First-principles data

In4Mg4Ba5 in #12 by AM05 (remark: doubtful: it includes the strain energy of another functional's geometry) → formation energy per atom -0.3 eV per atom